First-principles data

[DFT (PBEsol)] CuAgP2N4 in I-4: calculated min. direct gap = 2.103 eV
[DFT (r2SCAN)] NbN in Cmcm: density = 8.191 g/cm³, average nearest-neighbour interatomic distance = 2.233 Å, a = 2.923 Å, b lattice parameter = 5.072 Å, lattice parameter c = 5.848 Å, average of the 6 shortest interatomic distances from the Nb site = 2.234 Å; vs measured: NbN (hexagonal): density = 8.4 g/cm³
[BEEF-vdW] Pd8Ga6SnGe in R3: calculated electronic band gap = 0.00 eV
[hybrid DFT (HSE06)] EuHCl in P4/nmm, uniaxial strain ε = -1% along [110]: calculated electronic band gap = 1.92 eV